Calculated properties

At the MACE-MPA-0 (machine-learned potential) level, wurtzite cadmium monoxide (uniaxial strain ε = -1% along [1-100]) shows an energy relative to the unstrained cell of 0.277 meV/atom and a uniaxial stress, positive in tension of -0.516 GPa.
At the r2SCAN meta-GGA level, AgCu3Nb6 in Amm2 (-1.5% equibiaxial strain in (010)) shows a density of states within about 0.2 eV of the Fermi level of 0.562 states/eV per atom, an energy relative to the unstrained cell of 6.915 meV/atom and a mean in-plane stress, positive in tension of -4.723 GPa.
At the DFT (PBEsol) level, ordered V3Mo0.5W1.5 in Amm2 shows a volume of 13.9 Å³ per atom.
At the r2SCAN meta-GGA level, ordered Ge0.125Si0.875 in P-4m2 (+4.5% equibiaxial strain in (001)) shows a strain normal to the (001) plane of -3.539 %.
According to r2SCAN meta-GGA, GaPd7 in Fm-3m has a density of states within about 0.2 eV of the Fermi level of 1.287 states/eV per atom.
At the r2SCAN+rVV10 level, Ba2Br5ClSr in Cm (remark: doubtful) shows a hole mass (harmonic mean over directions) of 0.946 m_e.
At the r2SCAN meta-GGA level, Pb5SnTe6 in C2/m shows a formation energy of -0.47 eV per atom.
According to DFT (PBEsol), ordered HfGe0.25Sn0.75 in P-43m (remark: without LO-TO splitting) has a highest zone-center phonon frequency of 207 cm⁻¹.
At the MACE-MPA-0 (machine-learned potential) level, ordered Mg0.75Cd0.25Ge2 in R-3m shows a formation energy of 0.01 eV per atom.
At the DFT-LDA level, Al4SrY in F-43m (-0.5% equibiaxial strain in (110)) shows a density of states within about 0.2 eV of the Fermi level of 0.562 states/eV per atom, an energy relative to the unstrained cell of 0.469 meV/atom and a mean in-plane stress, positive in tension of -0.811 GPa.
At the HSE06 hybrid DFT level, BeHF in I212121 shows a calculated smallest direct gap of 7.843 eV.
At the DFT-LDA level, Ca6S5Se in P-62m shows a lowest optical phonon at the zone centre (negative if imaginary) of 128.6 cm⁻¹.
At the PBEsol+DMFT level, Mg2Ta2Ti in I4/mmm shows a largest lasting moment of a d shell in the paramagnet of 0.222 μB, a largest instantaneous moment of a d shell of 1.619 μB and a mass enhancement of the quasiparticles of 1.097.
According to HSE06 hybrid DFT, Hg6S2SeTe3 in P1 (remark: doubtful: it includes the strain energy of another functional's geometry) has an energy of mixing from Hg3SSe2 and Hg3STe2 in the Cmc21 structure of 3.579 meV/atom.
At the r2SCAN meta-GGA level, AcKPb2Se4 in I4/mmm shows a calculated band gap of 1.36 eV.
At the r2SCAN meta-GGA level, lutetium stannate in C2/m shows a formation energy of -2.65 eV per atom.
At the DFT-LDA level, AgNPtSr2 in P4/mmm shows a volume of 21.2 Å³ per atom.
At the r2SCAN meta-GGA level, AuZr4 in I4/mmm shows a volume of 21.9 Å³ per atom.
According to PET-OMat-S (machine-learned potential), Au3GeLa in Cm has a lowest optical phonon at the zone centre (negative if imaginary) of 37.64 cm⁻¹.
According to DFT (PBEsol), BiLaO2Te in I4mm has an elastic Debye temperature of 245.9 K.
According to DFT (PBEsol), RaCd2P2 in P-3m1 has a formation energy of -0.55 eV per atom.
At the DFT-LDA level, ordered HgS0.5Se0.5 in P-4m2 (remark: doubtful: it includes the strain energy of another functional's geometry) shows a formation energy of -0.24 eV per atom.
According to EV93, Br4In2NaRb in P2/m (remark: doubtful) has a hole mass (harmonic mean over directions) of 1.525 m_e.
According to HSE06 hybrid DFT, Cd4HgSe2Te3 in Imm2 has a density of 6.051 g/cm³, a mean distance to the nearest neighbour of 2.757 Å, a lattice constant a of 4.532 Å, a lattice constant b of 4.533 Å, a lattice constant c of 31.82 Å and a mean distance from the Hg site to its 4 nearest neighbours of 2.825 Å.
According to DFT (PBEsol), Ba2NiO6Pd in P3m1 (remark: doubtful) has a hole mass (harmonic mean over directions) of 2.180 m_e.
According to r2SCAN meta-GGA, AgGa2LiSe4 in I-4 has a lattice constant a of 5.949 Å, a lattice constant c of 10.90 Å, a density of 4.908 g/cm³ and a mean distance to the nearest neighbour of 2.463 Å.
At the SevenNet-l3i5 (machine-learned potential) level, PdTa in P4/mmm shows a volume of 16.5 Å³ per atom.
According to HSE06+D3, InFBrI in R3m has a density of 5.588 g/cm³, a mean distance to the nearest neighbour of 2.648 Å, a lattice constant a of 3.979 Å, a lattice constant c of 22.14 Å and a mean distance from the In site to its 3 nearest neighbours of 2.298 Å.
At the DFT (PBEsol) level, GaAl3N4 in P-4m2 (-3.6% biaxial strain in the (001) plane, other dimensions held) shows an energy relative to the unstrained cell of 41.31 meV/atom and a mean in-plane stress, positive in tension of -18.37 GPa.
At the DFT (PBEsol) level, GeLa2Ni2Si in P-6m2 shows a lowest optical phonon at the zone centre (negative if imaginary) of 76.40 cm⁻¹.
At the DFT (PBEsol) level, ordered W0.75Mo0.25N in Pm shows an elastic Debye temperature of 365.1 K.
At the r2SCAN+D3(BJ)-ATM level, Al2GaInSb4 in Cm shows a formation energy of -0.22 eV per atom.